DFT results

Formula  Symmetry  System  Theory  Remark  Result
antimonselite (Sb2Se3)  -  B substituting for Sb, at the 4c position, 6 × Se at ⟨d⟩ = 2.95 Å, Δμ = 0 for every species exchanged, relative to its elemental phase  HSE  a lower state may be missing; not checked against measurements  ΔEf(q = -2) with the Fermi energy at the VBM 3.66 eV
ZrO2  #137  Mn substituting for Zr, dopant-favourable growth limit, (Δμ_Mn, Δμ_Zr) = (-2.88, -7.84) eV with respect to the elements  r2SCAN with HSE06 band edges  not checked against measurements  ΔEf(q = +3) with the Fermi energy at the VBM -1.51 eV; ΔEf(q = +2) with the Fermi energy at the VBM -0.73 eV; ΔEf(q = +1) with the Fermi energy at the VBM 0.16 eV; ΔEf(q = 0) with the Fermi energy at the VBM 1.45 eV; ΔEf(q = -1) with the Fermi energy at the VBM 4.01 eV; ΔEf(q = -2) with the Fermi energy at the VBM 6.98 eV
α-SnO  -  vanadium substituting for Sn, dopant-favourable growth limit, (Δμ_V, Δμ_Sn) = (-2.4, 0) eV with respect to the elements  r2SCAN+rVV10 with HSE06 band edges  an unsure finite-size correction; not checked against measurements  ΔEf(q = +1) with the Fermi energy at the VBM 1.67 eV; ΔEf(q = 0) with the Fermi energy at the VBM 1.81 eV; ΔEf(q = -1) with the Fermi energy at the VBM 2.88 eV; defect formation energy at mid-gap 1.80 eV
zincite (ZnO)  -  K substituting for Zn, dopant-favourable growth limit, (Δμ_K, Δμ_Zn) = (-1.68, -2.18) eV with respect to the elements  r2SCAN with HSE06 band edges  not converged with the cell's size; not checked against measurements  ΔEf(q = +1) with the Fermi energy at the VBM 3.66 eV; ΔEf(q = -1) with the Fermi energy at the VBM 3.28 eV; defect formation energy at mid-gap 2.01 eV